compound & symmetry & system & method & remark & result \\
\hline
TiZr₂TaSe₈ & C2/m & Te on the Se site (site 1 of 4), 1 in 16 & r²SCAN & doubtful: it includes the strain energy of another functional's geometry & energy of substitution 0.65 eV \\
Zr₈NO₂ & P3̄m1 & - & r²SCAN & - & density of states N(E) averaged over approximately E_F ± 0.4 eV 0.711 states/eV per atom \\
In6AlP3As4 & Cm & S substituting for As (site 4 of 4), 1 in 12 & PET-MAD-S 1.6 (machine-learned potential) & - & energy of substitution -1.39 eV \\
TaFe & Pm3̄m & - & PBEsol & - & net magnetic moment μ 0.44 μB/atom \\
FePt4Pd & P4/mmm & (110) surface, 3.9 Å film & vdW-DF2 & - & WF 5.39 eV \\
CaB₁₂Sn & Fm3̄m & neutral Ca monovacancy, 56-atom cell & HSE06 & - & calculated largest energy gap near the Fermi level 0.545 eV; calculated HOMO-LUMO gap 0.000 eV \\
LaRhNiSnSb & P4/nmm & (100) surface, 6.6 Å film & HSE12s+SOC & - & calculated E_g 0.00 eV \\
ZrIn2Ga & I4/mmm & (100) surface, 6.1 Å film & HSE06 & doubtful: it includes the strain energy of another functional's geometry & specific surface energy 1.33 J/m^2 \\